DFT (r2SCAN) run on Zr2NiSi [No. 11] finished: ħω_p = 3.3 eV, rms electron speed at E_F = 0.31 ×10⁶ m/s, DOS at E_F summed over both spin channels = 0.75 per eV per atom, Eliashberg coupling constant λ = 0.53, electron–phonon transport coupling constant λ_tr = 0.56, phonon energy at which the cumulative transport electron-phonon coupling reaches half its total = 18 meV
DFT-PBEsol run on 2H-silver nickelate [No. 194] finished: majority-spin plasma energy = 2.6 eV, density of states at the Fermi energy in the majority spin channel = 0.40 per eV per atom, electron-phonon coupling strength in the majority-spin channel = 2.02, majority-spin transport electron-phonon coupling constant = 1.97, plasma frequency of the minority-spin carriers = 2.0 eV, minority-spin density of states at the Fermi level = 0.11 per eV per atom
PBEsol with spin–orbit coupling run on LuAgSn [No. 189] finished: ħω_p = 2.0 eV, rms electron speed at E_F = 0.47 ×10⁶ m/s, DOS at E_F summed over both spin channels = 0.15 per eV per atom, Eliashberg coupling constant λ = 0.12, electron–phonon transport coupling constant λ_tr = 0.13, phonon energy at which the cumulative transport electron-phonon coupling reaches half its total = 10 meV
DFT (r2SCAN) run on BaIrGe3 [I4mm] finished: plasma energy ħω_p along a = 3.6 eV, Drude plasma energy ħω_p in the c direction = 4.4 eV
PBEsol with spin–orbit coupling run on TaW3 [No. 225] finished: ħω_p = 6.8 eV, rms electron speed at E_F = 0.84 ×10⁶ m/s, DOS at E_F summed over both spin channels = 0.41 per eV per atom, Eliashberg coupling constant λ = 0.20, electron–phonon transport coupling constant λ_tr = 0.21, phonon energy at which the cumulative transport electron-phonon coupling reaches half its total = 20 meV
PBEsol with spin–orbit coupling run on ZrI3 (zirconium triiodide) [No. 193] finished: ħω_p = 2.2 eV, rms electron speed at E_F = 0.37 ×10⁶ m/s, DOS at E_F summed over both spin channels = 0.51 per eV per atom, Eliashberg coupling constant λ = 0.45, electron–phonon transport coupling constant λ_tr = 0.86, phonon energy at which the cumulative transport electron-phonon coupling reaches half its total = 7.9 meV
DFT (r2SCAN) run on ThRhSn [P-62m] finished: ħω_p = 2.1 eV, rms electron speed at E_F = 0.42 ×10⁶ m/s, DOS at E_F summed over both spin channels = 0.23 per eV per atom, Eliashberg coupling constant λ = 0.20, electron–phonon transport coupling constant λ_tr = 0.19, phonon energy at which the cumulative transport electron-phonon coupling reaches half its total = 9.6 meV
PBEsol with spin–orbit coupling run on W2NiB2 [Immm] finished: ħω_p = 2.4 eV, rms electron speed at E_F = 0.29 ×10⁶ m/s, ω_log = 26 meV, root-mean-square phonon energy ħω_2 weighted by electron–phonon coupling = 37 meV, electron-phonon coupling constant λ times mean square phonon energy = 310 meV², phonon energy ħω where cumulative λ(ω) reaches λ/2 = 21 meV
PBEsol with spin–orbit coupling run on In2BiTe [No. 166] finished: ħω_p = 5.6 eV, rms electron speed at E_F = 0.86 ×10⁶ m/s, DOS at E_F summed over both spin channels = 0.49 per eV per atom, Eliashberg coupling constant λ = 0.81, electron–phonon transport coupling constant λ_tr = 0.82, phonon energy at which the cumulative transport electron-phonon coupling reaches half its total = 8.3 meV
PBEsol with spin–orbit coupling run on YPt4Au [F-43m] finished: ħω_p = 4.4 eV, rms electron speed at E_F = 0.46 ×10⁶ m/s, ω_log = 6.3 meV, root-mean-square phonon energy ħω_2 weighted by electron–phonon coupling = 9.8 meV, electron-phonon coupling constant λ times mean square phonon energy = 69 meV², phonon energy ħω where cumulative λ(ω) reaches λ/2 = 5.8 meV
DFT (r2SCAN) run on Ti3N [No. 167] finished: plasma energy ħω_p along a = 2.4 eV, Drude plasma energy ħω_p in the c direction = 3.4 eV
PBEsol with spin–orbit coupling run on Ir2ZnB2 [I4/mmm] finished: ħω_p = 2.5 eV, rms electron speed at E_F = 0.49 ×10⁶ m/s, ω_log = 17 meV, root-mean-square phonon energy ħω_2 weighted by electron–phonon coupling = 37 meV, electron-phonon coupling constant λ times mean square phonon energy = 130 meV², phonon energy ħω where cumulative λ(ω) reaches λ/2 = 15 meV
DFT (r2SCAN) run on Ti2AlN [No. 194] finished: ħω_p = 3.9 eV, rms electron speed at E_F = 0.41 ×10⁶ m/s, ω_log = 36 meV, root-mean-square phonon energy ħω_2 weighted by electron–phonon coupling = 42 meV, electron-phonon coupling constant λ times mean square phonon energy = 500 meV², phonon energy ħω where cumulative λ(ω) reaches λ/2 = 35 meV
DFT (r2SCAN) run on La3Mg3In8 [No. 71] finished: ħω_p = 3.0 eV, rms electron speed at E_F = 0.51 ×10⁶ m/s, ω_log = 9.7 meV, root-mean-square phonon energy ħω_2 weighted by electron–phonon coupling = 13 meV, electron-phonon coupling constant λ times mean square phonon energy = 56 meV², phonon energy ħω where cumulative λ(ω) reaches λ/2 = 9.7 meV
PBEsol with spin–orbit coupling run on Zr2CSb [No. 194] finished: ħω_p = 5.0 eV, rms electron speed at E_F = 0.57 ×10⁶ m/s, DOS at E_F summed over both spin channels = 0.51 per eV per atom, Eliashberg coupling constant λ = 0.50, electron–phonon transport coupling constant λ_tr = 0.52, phonon energy at which the cumulative transport electron-phonon coupling reaches half its total = 17 meV
DFT (r2SCAN) run on HoRhIn5 [No. 123] finished: ħω_p = 5.0 eV, rms electron speed at E_F = 0.83 ×10⁶ m/s, DOS at E_F summed over both spin channels = 0.31 per eV per atom, Eliashberg coupling constant λ = 0.30, electron–phonon transport coupling constant λ_tr = 0.30, phonon energy at which the cumulative transport electron-phonon coupling reaches half its total = 11 meV